Simulation summary

[DFT (r2SCAN)] CdCo2Mn3O8 [C2/m, monoclinic]: net spin moment = 0.36 μ_B/atom